With HSE06, we obtain for Sn incorporated on the Al sublattice in zinc aluminum selenide (ZnAl2Se4) in I-42m, no. 121 (1 in every 10 substituted) (remark: doubtful: it includes the strain energy of another functional's geometry) a substitution energy E_sub of 2.44 eV.